| compound | symmetry | system | functional | result |
|---|---|---|---|---|
| hexagonal Na3Ba3AsSb2 | P-62m, No. 189 | - | HSE06 | lattice constant a 8.413 Å; unit-cell parameter c 4.978 Å; D_calc 4.350 g/cm^3; mean distance to the closest neighbouring atom 3.271 Å |
| Bi2Ge2O7 | C2/m | at 12 GPa | r²SCAN | lattice constant a 7.194 Å; b 7.523 Å; unit-cell parameter c 4.983 Å; D_calc 8.369 g/cm^3; mean distance to the closest neighbouring atom 1.829 Å |
| monoclinic AgInTe2O8 | C2/m, No. 12 | - | r²SCAN | lattice constant a 8.810 Å; b 5.926 Å; unit-cell parameter c 7.352 Å; D_calc 5.243 g/cm^3; mean distance to the closest neighbouring atom 1.884 Å; β angle of the conventional unit cell 91.11 ° |
| Pd2CuSn4 | R-3m | +0.8% biaxial strain in the (10-10) plane | r²SCAN | lattice constant a 4.281 Å; unit-cell parameter c 27.43 Å; D_calc 8.520 g/cm^3; mean distance to the closest neighbouring atom 2.680 Å; distance from copper to the closest atom in its first coordination shell 2.611 Å; distance from Cu to its farthest first-shell neighbor 2.783 Å |